Calculated properties

Crystal & Symmetry & System & Method & Result \\
\hline
monoclinic SnSi2Ge3 & Cm, No. 8 & Cm chemical order, 50% hetero-pairs & GGA-PBEsol & formation energy per atom 0.06 eV atom⁻¹ \\
monoclinic Ga3AlAs3Sb & Cm, No. 8 & uniaxial strain ∥ [001]: +1.6%, transverse dimensions constant & GGA-PBEsol & E_strain 2.173 meV/atom; σ (uniaxial, tension positive) 1.902 GPa \\